Computed values

compound, space group, functional, electronic density of states near the Fermi level (within about 0.2 eV) [states/eV per atom], average Fermi velocity [10⁵ m/s]
hexagonal NbHfC2, "P-6m2, No. 187", SCAN, 0.613, 3.201